r2SCAN meta-GGA gives orthorhombic Y4InSi3 (space group Pmm2) a per-atom electron population of the occupied Si(3p) states of 3.0 and an occupied Si 3p band center relative to the Fermi level of -2.78 eV.